| Formula | Space group | Case | Theory | Remark | Result |
|---|---|---|---|---|---|
| Sc4IrZn3 intermetallic | P4/mmm | neutral vacancy on the iridium sublattice, 32-site supercell | HSE12 | - | density of electronic states g(E) within roughly 0.4 eV on either side of the Fermi level 0.394 states/eV per atom |
| Pb3Sn2SeTe4 | I4/mmm | (110)-oriented surface, 6.3 Å thick | hybrid DFT (HSE06) | - | mean nearest-neighbour (NN) spacing 2.908 Å; slab thickness between the outermost nuclei 3.314 Å; shortest interatomic distance 2.772 Å |
| Ta2PtAl3 intermetallic | P6_3/mmc | - | hybrid DFT (HSE06) | doubtful: it includes the strain energy of another functional's geometry | formation energy from the elements -0.74 eV atom⁻¹ |
| TaNb2Mo3 | P4/mmm | Ti substituting for Nb, 1 in 8 | GAM | doubtful: it includes the strain energy of another functional's geometry | energy of substitution 0.30 eV |